compound  space group  case  method  result
V2CSi (11-20)  R-3m, No. 166  5.7 Å film  PBEsol  work function 3.94 eV
Bi2In2Ni3 (001)  C2/m, No. 12  15.4 Å film  PBEsol  density of states within about 0.2 eV of the Fermi level 0.602 states/eV per atom